Computed values

cadmium silicon phosphide chalcopyrite, Li-for-Cd substitution
functional: r2SCAN with HSE06 band edges
(0/-) level relative to the valence band maximum: 0.04 eV
(0/-) level's depth below the conduction band minimum: 1.98 eV

La2MgIn8 (space group P4/mmm, #123), (113) face, 2 In termination above LaIn
functional: r2SCAN
direction-averaged surface stress (tensile positive): 1.1 N/m

diiron arsenide (space group P4/nmm, #129), (001) face, FeAs termination above 2 Fe
functional: r2SCAN
direction-averaged surface stress (tensile positive): 1.6 N/m

NaNO (space group P21/c), C on O's site, site 4e at 0.27 0.55 0.18
functional: r2SCAN with HSE06 band edges
zero-phonon line for electron capture in charge state +1: 3.56 eV
Franck–Condon relaxation energy on electron trapping by the +1 charge state: 1.24 eV
⟨ħω⟩ (e⁻ capture, initial q = +1): 105 meV
lower-bound Huang-Rhys factor for capture of an electron by the defect with charge +1: 11.8
classical NMP barrier (e⁻ capture, initial charge state +1): 1.08 eV
vertical emission energy for radiative electron capture by the +1 state: 2.31 eV

C, La migration by the interstitial mechanism, diamond-cubic, charge +3
functional: r2SCAN
remark: In r2SCAN, with 2 unpaired electrons, a form that isn't compact lies up to 1.6 eV below the one that the barrier counts from
barrier to long-range migration in 3D: 3.01 eV

Ba6Te3SeS2 (space group C2/m, #12), Te-site vacancy, site 2a at 0 0 0
functional: r2SCAN+rVV10 with HSE06 band edges
remark: further charges may be stable
spectral width of the emission at T = 300 K (h⁺ capture, initial q = +1): 0.41 eV

ScAlCO (space group R-3m, #166), (01-12) face, Al termination above O, from the bulk band edges
functional: r2SCAN
ionization potential: 3.3 eV

CaMnF5 (space group C2/c), (11-2) surface, ending in F over F and F
functional: r2SCAN+U
Mn magnetic moment (topmost sites, within atomic spheres): 3.24 μB